Crystal & Symmetry & System & Functional & Remark & Result \\
\hline
intermetallic La2PdZn & P21/m, #11 & point defect Vac_La^0 (next to 3 Pd and 4 Zn), 32-atom supercell & HISS & - & density of states within about 0.4 eV of the Fermi level 0.728 states/eV per atom \\
C11b AlCr2 & - & substitutional vanadium impurity at the Al site, 1 in every 9 substituted & r2SCAN & - & density of states within about 0.4 eV of the Fermi level 0.697 states/eV per atom \\
intermetallic Mg6Ir & Cmcm, #63 & point defect Vac_Ir^0, 42-atom supercell & PBEsol & - & density of states within about 0.4 eV of the Fermi level 0.439 states/eV per atom \\
intermetallic Zr2VCu3 & R-3m, #166 & - & WC & - & density of states within about 0.4 eV of the Fermi level 1.141 states/eV per atom; spin polarisation near the Fermi level 0.62 %; largest spin moment on one atom 1.001 μB \\
PbPdO2 & Imma & - & PBEsol & - & density of states within about 0.4 eV of the Fermi level 0.109 states/eV per atom \\
hP12-tungsten diboride & - & point defect Au_W, Au doping level: 25% & r2SCAN+SOC & - & density of states within about 0.4 eV of the Fermi level 0.255 states/eV per atom \\
Cu3AsS4 & I-42m & Pb substituting for Cu (site 1 of 2), 1 in 15 & r2SCAN & - & density of states within about 0.4 eV of the Fermi level 0.212 states/eV per atom \\
Ca2La2Ru & P2/m & - & MS-PBEl & - & density of states within about 0.4 eV of the Fermi level 0.930 states/eV per atom \\
intermetallic V2MoFe & P4/mmm, #123 & point defect Co_Fe, 1 in every 8 substituted & r2SCAN+rVV10 & doubtful: the cells may be in different spin or electronic states, so their differences needn't come from the stated change & density of states within about 0.4 eV of the Fermi level 0.667 states/eV per atom; spin polarisation near the Fermi level 13.87 %; net spin moment of the cell 5.662 μB; largest spin moment on one atom 2.360 μB \\
titanium selenide (Ti3Se) & Pm-3n, #223 & - & optB88-vdW & - & density of states within about 0.4 eV of the Fermi level 1.354 states/eV per atom \\
Sr2Rh3Sn & R-3m & neutral Sn-on-Rh antisite, 24-atom cell & PBEsol & - & density of states within about 0.4 eV of the Fermi level 0.569 states/eV per atom \\
intermetallic Ti2Ta2CoAl7 & Imm2, #44 & - & PBEsol & - & density of states within about 0.4 eV of the Fermi level 0.586 states/eV per atom; spin polarisation near the Fermi level -1.91 %; largest spin moment on one atom 0.446 μB \\